Simulation summary

EAM (force field) predicts that CuAl3 (space group Pm-3m, no. 221) has a mixing energy relative to Cu and Al in the Fm-3m structure of -120.1 meV atom⁻¹.